compound & space group & theory & result \\
\hline
Zn$_2$AgLa & R3m, #160 & HSE12s & density of states within about 0.2 eV of the Fermi level 0.723 states/eV per atom; mean Fermi velocity 4.222 10⁵ m/s \\
RuMoGe & P$\bar{6}$m2, #187 & DFT-HSE06 & density of states within about 0.2 eV of the Fermi level 0.247 states/eV per atom; mean Fermi velocity 6.704 10⁵ m/s; shear modulus (Hill average) 102.3 GPa; Young's modulus (Hill average) 272.1 GPa; elastic constant C11 461.1 GPa; elastic constant C12 291.9 GPa \\